{"compound": "zinc-blende GaAs", "system": "Va_{As}–Te_{As} pair, total magnetic moment 0 μB for q = +2 and 1 μB for q = +1", "method": "r²SCAN", "remark": "one charge is never the lowest (negative U); this method missed its lab check", "double donor level (2+/1+) above Ev [eV]": 0.39, "double donor level (2+/1+) below Ec [eV]": 0.57}
{"compound": "HfZrO4", "space_group": "Pc", "system": "Co on Hf's site, polar orthorhombic phase, Hf and Zr in alternate (001) planes, charge -1, spin 2, about C1 symmetry, nucleus: Zr with 7 O at 2.00 to 2.29 Å, 3.54 Å from the atom with the most spin", "method": "DD-PBE0 on HSE06 geometries", "N↑ − N↓ in the atom's Voronoi cell [electrons]": 0.006}
{"compound": "a-InGaZnO (In:Ga:Zn = 1:4:1)", "system": "O atom (bonded to 3 Ga; 3.17 Å from the defect) at an O vacancy holding one H (charge +1; as H on metal; the missing O was bonded to 2 Ga; nearest metals Ga at 1.8 Å, Ga at 2.4 Å, Zn at 2.7 Å, Ga at 2.9 Å and Zn at 3.0 Å)", "method": "HSE06 on r2SCAN geometries", "remark": "such values missed their lab check; a learned potential made the glass; the sign means little, as η is near 1", "nuclear quadrupole coupling constant C_Q of ¹⁷O [MHz]": 5.61}
{"compound": "clean MgO(100) surface", "system": "ordered monolayer of the sulfonic acid C8H18O3S (R-SO3H → RSO3* + H*, R = octyl, H* on a surface anion), surface density 4.55 molecules per nm², 2 in each cell", "method": "rev-vdW-DF2", "remark": "this kind of calculation missed its lab check", "film thickness from the topmost atom of the uncoated substrate to the topmost atom of the monolayer, ignoring hydrogen [Å]": 11.2}
{"compound": "Ga single atom + V_Te(top) in free-standing 1H-MoTe2 monolayer", "system": "adatom arriving from the upper side, at its relaxed position", "method": "r2SCAN+rVV10", "remark": "this method missed its lab check", "out-of-plane position relative to the sheet center plane [Å]": 1.18}
{"compound": "Si-O bond-breaking step in wet etching of SiO2 (modeled by the SiF3-OSiH3 cluster) by liquid water", "system": "no additional explicit waters, 1 M etchant, associative pathway", "method": "ωB97M-V/C-PCM//B3LYP-D4", "remark": "this method missed its lab check", "Gibbs energy change ΔG for forming the prereaction complex from the separated reactants at 25 °C [kJ/mol]": 10.3, "G(TS1) − G(separated reactants) for Si–O formation at 25 °C [kJ/mol]": 23.2, "ΔG for forming the first intermediate, an adduct, from the separate reactants at 25 °C [kJ/mol]": 22.5, "Gibbs energy ΔG of transition state 2 (transfer of hydrogen) relative to the infinitely separated reactants at 25 °C [kJ/mol]": 112.8, "free energy of intermediate 2 (an adduct) with respect to the isolated reactants at 25 °C [kJ/mol]": 37.8, "Gibbs energy ΔG of the Si–O bond-breaking transition state TS3 at 25 °C referenced to infinitely separated reactants [kJ/mol]": 39.8}
{"compound": "a-InGaZnO (In:Ga:Zn = 2:1:3)", "system": "Zn atom (bonded to 3 O; 3.63 Å from the defect) at interstitial H (charge +1; as a hydroxyl; nearest metals Ga at 2.4 Å, In at 2.5 Å, Zn at 2.6 Å, Zn at 2.7 Å and In at 3.2 Å)", "method": "HSE06 on r2SCAN geometries", "remark": "such values missed their lab check; a learned potential made the glass; includes a lasting rearrangement of the glass", "⁶⁷Zn quadrupole coupling constant (C_Q) [MHz]": 52.2}
{"compound": "Ge(100)-(2×1) surface with all dimers doubly occupied by Cl (one per dimer atom)", "system": "one impact of a neutral 25 eV Ar atom, normal incidence, aimed 0.1 Å from the highest atom (Cl), path passing 0.10 Å from Cl 2.0 Å above the top and 0.69 Å from Ge at the top, slab at 0 K", "method": "r2SCAN molecular dynamics", "remark": "one trajectory, not a mean", "E_kin of the remaining atoms at the final time step (499 fs) [eV]": 7.31, "ΔPE at the last time step (499 fs) [eV]": 12.94, "E_diss (damping into the surrounding solid, end of the 499 fs run) [eV]": 3.94}
{"compound": "phosphosilicate glass (PSG) with P:Si = 1:8 (Si32P4O74 model)", "system": "reaction Si-O + CH3OH → Si-OCH3 + H-O of one molecule with one Si-O bond, single typical site, bond length 1.61 Å, target Si coordination: 4 O, leaving O coordination: 2 Si, bond angle at O: 132°, molecule alongside but not yet reacted", "method": "r2SCAN+rVV10", "remark": "the glass is a bond-switching model", "interatomic distance from the attacked Si center to the leaving-group O [Å]": 1.61, "d(Si–O) between the attacked atom and the O from the molecule [Å]": 4.26, "separation between the incoming molecule's O and the transferred H [Å]": 0.97, "separation between the departing oxygen and the hydrogen being transferred [Å]": 3.75}
{"compound": "α-cristobalite SiO2(101) slab bearing 4.9 single silanols (≡Si-OH) per square nanometer of surface", "system": "band of the rock of CH3 bonded to Si (the higher in wavenumber of 2 such; 2 modes per cell) at the reacting site after the step O-H* + SiMe3(NEt2) → O-SiMe2(NEt2)* + CH4, 1.6 nm² surface cell", "method": "r2SCAN+rVV10", "remark": "such values missed their lab check in r2SCAN+rVV10; the product may have lower forms", "harmonic wave number of the lowest-energy mode in the band [cm^-1]": 834, "highest harmonic normal-mode frequency within the band [cm^-1]": 857, "harmonic frequency (E ⊥ surface) [cm^-1]": 857, "band position (harmonic, electric vector parallel to the surface) [cm^-1]": 837}
{"compound": "a-InGaZnO (In:Ga:Zn = 3:2:1)", "system": "O atom (bonded to 2 In and 1 Ga; to 3 In and 1 Ga without the defect; 3.27 Å from the defect) at an O vacancy (charge 0; the missing O was bonded to 4 In; nearest metals In at 1.7 Å, In at 2.1 Å, In at 2.1 Å, In at 2.3 Å and Ga at 3.3 Å)", "method": "LAK on r2SCAN geometries", "remark": "such values missed their lab check; a learned potential made the glass; the sign means little, as η is near 1", "nuclear quadrupole coupling constant C_Q of ¹⁷O [MHz]": -2.06}
{"compound": "amorphous In-Ga oxide (In:Ga = 1:5)", "system": "O atom (bonded to 3 Ga; 2.76 Å from the defect) at an O vacancy holding one H (charge -1; as H on metal; the missing O was bonded to 3 Ga; nearest metals Ga at 2.0 Å, Ga at 2.2 Å, Ga at 2.2 Å, Ga at 3.4 Å and In at 3.5 Å)", "method": "r²SCAN", "remark": "not checked against measurements; a learned potential made the glass; it may ionize in a larger cell; metals trap two of the electrons, and in HSE06 such forms are almost never as stable as charge +1; without the cell's charged background, about 0.2 eV higher per unit of positive charge; with the core hole its sign may differ", "O 1s binding energy shift without final-state effects, relative to the O average in the defect-free film [eV]": -0.72, "initial-state O 1s core-level shift (CLS) from the same atom's binding energy in the pristine structure [eV]": -0.17}
{"compound": "indium zinc oxide (amorphous, 1 In per 1 Zn)", "system": "In atom (neighbours O at 2.13, 2.15, 2.21, 2.22 and 2.28 Å; H at 1.93 Å; nearest metal Zn at 3.13 Å; 1.92 Å from the defect) at an O vacancy holding one H (charge +1; as H on metal; the missing O was bonded to 3 In; nearest metals In at 1.9 Å, In at 2.3 Å, In at 2.6 Å, Zn at 3.3 Å and Zn at 3.3 Å)", "method": "HSE06 ΔSCF on r2SCAN geometries", "remark": "not checked against measurements; a learned potential made the glass; includes a lasting rearrangement of the glass; without the cell's charged background, about 0.2 eV higher per unit of positive charge", "In 3d core-level binding energy shift relative to the In average in the defect-free film [eV]": -0.12}
{"compound": "bare θ-TaN(0001), ending in Ta", "system": "surface Ta atom (bonded to 3 N, and to Cl and Mo of the adsorbate; level with the adsorbate-free surface's top heavy atom) beside reacted MoCl5 (split into Cl2Mo (on Ta) and 3 × Cl (on Ta)), at a coverage of 1.12/nm²", "method": "PBEsol ΔSCF on r2SCAN+rVV10 geometries", "remark": "its lab check passed, but had no case like this; the surface is metastable, as it has a lower form; its calibration, in a metal, may not carry over; other products may be lower", "BE(Ta 4f7/2) relative to the Fermi edge with single-line experimental calibration [eV]": 22.52}
{"compound": "clean Mo(110)", "system": "ordered monolayer of the carboxylic acid C12H25NO2 (R-COOH → RCOO* + ½ H2, R = 11-aminoundecyl), surface density 4.77 molecules per nm², 1 in each cell", "method": "BEEF-vdW on rev-vdW-DF2 geometries", "remark": "this kind of calculation missed its lab check; such changes were mostly too negative; a carboxylate has bent over, and binds through its carbon too", "ΔΦ [eV]": -1.47}
{"compound": "a single Sb adatom at a close-packed step of Au(100)", "method": "PBEsol", "remark": "not checked against measurements", "step-foot adsorption energy, E_ads = E(slab+atom) − E(slab) − E(atom) [eV]": -4.122}
{"compound": "β-Si3N4(0001) with 6.0 OH and 6.0 NH per nm²", "system": "band of the Si-O stretch of OH bonded to Si (3 modes per cell) at the reacting site after the step O-H* + Hf(NMe2)4 → O-Hf(NMe2)3* + HNMe2, 1.5 nm² cell", "method": "rev-vdW-DF2", "remark": "the product may have lower forms", "average length of the bonds undergoing the stretching vibration [Å]": 1.648}
{"compound": "alpha-Al2O3", "space_group": "R-3c, no. 167", "system": "Y_{Al}–Ga_{Al} pair, charge -1, spin 1/2, about C1 symmetry, nucleus: O with 3 Al at 1.84 to 1.94 Å and 1 Ga at 1.94 Å, 1.94 Å from the atom with the most spin", "method": "HSE06", "remark": "this charge is never the stable one", "integrated p spin density inside the atomic PAW sphere [electrons]": 0.054}
{"compound": "gallium zinc oxide (amorphous, 2 Ga per 1 Zn)", "system": "Ga atom (bonded to 4 O; 3.59 Å from the defect) at an O vacancy (charge +2; the missing O was bonded to 2 Ga and 1 Zn; nearest metals Zn at 1.8 Å, Ga at 2.1 Å, Ga at 2.6 Å, Zn at 3.0 Å and Ga at 3.3 Å)", "method": "r²SCAN", "remark": "such values missed their lab check; a learned potential made the glass", "⁷¹Ga quadrupolar coupling constant C_Q [MHz]": -19.8, "asymmetry parameter of the nuclear quadrupole interaction": 0.09}
{"compound": "rutile TiO2", "system": "point defect Tc_{Ti}, charge -2, spin 3/2, about Cs symmetry, nucleus: Tc with 6 O at 1.97 to 2.06 Å, part of the defect and with the most spin", "method": "PBEsol on HSE06 geometries", "remark": "transition-metal guests' couplings missed their lab check; this charge is never the stable one; the orbital term is left out, and may be large", "isotropic ⁹⁹Tc hyperfine coupling a [MHz]": -152, "⁹⁹Tc dipolar hyperfine constant b (A∥ = a + 2b) [MHz]": 35.8}
{"compound": "reaction Ir(CH2CHCHCH2)(Cp)* → Ir(Cp)* + CH2CHCHCH2* on Ir(111) precovered with 1.9 (Cp) per nm²", "system": "supercell area of 1.61 nm²", "method": "rev-vdW-DF2", "remark": "this method missed its lab check on clean surfaces' barriers; the layer has a lower arrangement that the search missed; DFT didn't follow the whole path", "barrier height from the adsorbed reactant to the transition state [eV]": 1.35, "apparent activation energy relative to the gas-phase reactant [eV]": 0.45}
{"compound": "the reaction Co(iPr-amd)2* → Co(CH3CH(CH3)NC(CH3)NC(CH3)CH3)(iPr-amd)* + H* on Co/Si-terminated CoSi(100) precovered with 10.2 H per nm²", "system": "1.56 nm² cell, iPr-amd: N,N'-diisopropylacetamidinate", "method": "r2SCAN+rVV10//rev-vdW-DF2", "remark": "the same calculation in rev-vdW-DF2 missed its lab check on clean surfaces' barriers; the barrier may be far too high, as the path may not begin at the reactant's lowest pose; the energy of spin polarization is rev-vdW-DF2's; the slab's lower magnetic state isn't used; may be bound too weakly, as this method favours another spin", "apparent activation energy relative to the gas-phase reactant [eV]": -0.84, "change in apparent activation energy relative to the clean surface, both measured from the gas phase [eV]": 2.31}
{"compound": "an O vacancy near the interface of Al2SiO5 on GaN(0001)", "system": "4.0 Å into the amorphous Al2SiO5 from interface 1, the Ga face, (0001), of GaN against Al2SiO5, at a site bonded to 2 Al + 1 Si", "method": "r²SCAN", "remark": "one site in one model; a metastable level in HSE06; a nearby site is lower; a lower state of another sort isn't counted; includes a wider rearrangement of the stack; the same calculation in HSE06 missed its lab check", "Fermi level position above the GaN VBM where the stable charge state changes between +1 and 0 [eV]": 1.60}
{"compound": "WC", "space_group": "P-6m2, no. 187", "system": "Au diffusion via vacancies, C-site species + V_C pair, chemical-potential range cut off by elemental precipitation or spontaneous vacancies, stability against other compounds not imposed", "method": "optB86b-vdW on r2SCAN geometries", "remark": "the same calculation in r2SCAN missed its lab check; an upper bound; diffusion in real samples may be far faster", "W-rich activation energy for diffusion via equilibrium vacancies [eV]": 5.19, "C-rich activation energy for diffusion via equilibrium vacancies [eV]": 5.68}
{"compound": "bare β-Ga2O3(010)", "system": "ordered monolayer of C6H6O (R-OH → RO* + H*, R = phenyl, H* on a surface anion), 4.37 molecules per nm², 3 per cell", "method": "rev-vdW-DF2", "remark": "not checked against measurements; the uncoated surface has a lower, rebuilt form", "energy of reaction per attached molecule starting from the unfunctionalised substrate and the gas (negative if downhill) [eV]": -2.06, "SAM formation energy per area vs the unfunctionalized surface and gas-phase precursor (favorable when negative) [eV/nm²]": -9.0}
{"compound": "H interstitial near the amorphous SiO2/monolayer MoS2 interface", "system": "7.7 Å from interface 2 in a-SiO2, bonded to 1 O for q = +1 and to 1 Si for q = -1", "method": "HSE06+D3(BJ)", "remark": "one site in one model", "total spin magnetization in charge state +1 [Bohr magnetons]": 0.00, "d(H–O), shortest bond of the H atom, q = +1 [Å]": 1.056, "IAO atomic charge of H for the defect in charge state +1 [e]": 0.40}
{"compound": "hydroxylated monoclinic ZrO2(001) with a bridging OH coverage of 7.5 per nm², in which 1.9 OH per nm² have been replaced by Cl", "system": "1.07 nm² supercell", "method": "r2SCAN+rVV10", "remark": "from a provisional projection", "initial-state average ICOHP of the back bonds to O left unbroken, for surface Zr that gains 1 added Cl neighbors [eV]": -4.35, "final-state average ICOHP of the unbroken back bonds to O of surface Zr atoms having 1 added Cl neighbors [eV]": -4.42}
{"compound": "wurtzite GaN", "space_group": "P63mc, no. 186", "system": "Mn_{Ga}–Li_{Ga} pair, charge -2, spin 2, about Cs symmetry, nucleus: Ga with 4 N at 1.89 to 1.96 Å, 3.15 Å from the atom with the most spin, mean of 2 alike", "method": "r2SCAN on HSE06 geometries", "⁶⁹Ga quadrupolar coupling constant CQ [MHz]": -15.2, "N↑ − N↓ in the atom's Voronoi cell [electrons]": 0.018}
{"compound": "4H-SiC", "space_group": "P63mc", "system": "N on C's site next to a vacancy of Si, on the hexagonal site of C and the quasi-cubic site of Si, net spin 1 μB at charge 0 and 2 μB at charge -1", "method": "HSE06", "remark": "may be a broken-symmetry spin state; such energies were too low in their lab check", "Eem^vert (e⁻ capture, initial q = 0) [eV]": 1.43, "vertical defect-to-conduction-band transition energy, initial charge -1 [eV]": 1.96, "vertical emission energy for recombination of a valence band hole with the defect in charge state -1 [eV]": 1.18, "vertical photoionization energy for hole emission from charge state 0 [eV]": 1.71}
{"compound": "clean Ru(0001)", "system": "band of the C-H stretch of CH3 bonded to N (the 4th highest in wavenumber of 4 such; one mode per cell) at the reacting site after the step Ti(NMe2)4 → Ti(NMe2)3* + NMe2*, 1.0 nm² surface cell", "method": "PBEsol", "remark": "the product may have lower forms", "average length of the bonds undergoing the stretching vibration [Å]": 1.130}
{"compound": "interstitial-type H defect near the boundary of non-crystalline Al2O3 on non-crystalline SiO2", "system": "0.7 Å from interface 1 in a-SiO2, bonded to 1 O for q = +1 and to 2 Al for q = -1", "method": "HISS", "remark": "one site in one model; shallow levels aren't counted; its depth differs with its charge", "stable charge state at the VBM of amorphous Al2O3 [e]": 1, "equilibrium charge state at EF = EC in a-Al2O3 [e]": -1}
{"compound": "a-InGaZnO (In:Ga:Zn = 5:1:3)", "system": "O atom (bonded to 2 In and 2 Zn; 3.69 Å from the defect) at interstitial H (charge -1; as a hydroxyl; nearest metals Ga at 2.3 Å, Zn at 2.4 Å, In at 2.7 Å, Zn at 2.8 Å and In at 2.9 Å)", "method": "r²SCAN", "remark": "not checked against measurements; a learned potential made the glass; it may ionize in a larger cell; metals trap two of the electrons, and in HSE06 such forms are almost never as stable as charge +1; includes a lasting rearrangement of the glass; without the cell's charged background, about 0.2 eV higher per unit of positive charge; with the core hole its sign may differ", "O 1s binding energy shift without final-state effects, relative to the O average in the defect-free film [eV]": 0.22, "initial-state O 1s core-level shift (CLS) from the same atom's binding energy in the pristine structure [eV]": 0.48}